Calculated properties

L10 CoPt, Co-site Ta (Ta_Co), 1/16 substitution by r²SCAN -> density of states N(E) averaged over approximately EF ± 0.4 eV 0.762 states/eV per atom, spin polarization near EF -60.09 %, M_tot per cell 35.43 μ_B, highest spin magnetic moment among all atomic sites 2.213 μ_B
Mn2As2O7 (C2/m), (110) surface, 10.4 Å film by r²SCAN (remark: not the ground state) -> CBM depth below vacuum 4.17 eV
Nb3Mo2CrC4N2 (C2/m) by PBEsol (remark: not the ground state; doubtful) -> atomic volume 10.3 Å3/atom
Ta5Nb3 (P4/mmm), (110) surface, 11.6 Å film by r²SCAN -> density of states N(E) averaged over approximately EF ± 0.2 eV 1.327 states/eV per atom
Hg4TeSO8 (P2), two-dimensional crystal, 2 layers thick by MACE-MPA-0+D3(BJ) (machine-learned potential) -> energy of cleavage 0.70 J m-2
FeAl6Si2 (P-62m) by PBEsol -> formation energy -0.14 eV/atom
bridgmanite (MgSiO3) (Pnma), Mg-site As (As_Mg), 1/8 substitution by HISS (remark: doubtful) -> calculated maximum bandgap in the neighbourhood of the Fermi energy 3.094 eV; vs experimental value: undoped MgSiO3 (enstatite, Pbca): band gap 8.8 eV (300 K, normal-incidence specular reflectance)
(100) InBi surface (P4/nmm), d_slab = 9.8 Å by PBEsol (remark: doubtful) -> density of states N(E) averaged over approximately EF ± 0.2 eV 0.395 states/eV per atom
In2Ga5AlP8 (P3m1), neutral Ga vacancy (site 4 of 5), 48-atom cell, from the pure elements by PET-OMat-S (machine-learned potential) -> E_f 4.12 eV
LaFe3Ge2 (P63/mmc), neutral La on the Fe site (La_Fe) (7-fold site), calculated in a cell of 36 atoms by HSE06 -> density of states N(E) averaged over approximately EF ± 0.4 eV 0.392 states/eV per atom, spin polarization near EF -13.68 %, highest spin magnetic moment among all atomic sites 3.049 μ_B
In5GaP2Sb4 (Cm), neutral Cu interstitial defect (Cu_i), pure-element reservoirs, 24-atom supercell by r2SCAN+SOC (remark: doubtful: it includes the strain energy of another functional's geometry) -> E_f 1.52 eV
Ni4Co8Pd3Pt (P3m1) by PBEsol -> second-order elastic constant C13 135.6 GPa, second-order elastic constant C33 403.0 GPa, second-order elastic constant C44 75.54 GPa, highest spin magnetic moment among all atomic sites 1.802 μ_B, energy relative to the composition-weighted average of NiCo2Pd and NiCo2Pt in their P3m1 forms -1.847 meV/atom, isotropic Poisson ratio (VRH) 0.311